Task: estimate the HSE06 on r2SCAN geometries result for an O atom (bonded to 2 In and 1 Zn at 1.94 to 2.19 Å) in amorphous InGaZnO4 of low density (5.24 g/cm³) (defect-free, quenched sample 8) (remark: such values missed their lab check; a learned potential made the glass).
Answer: ¹⁷O quadrupolar coupling constant C_Q 5.56 MHz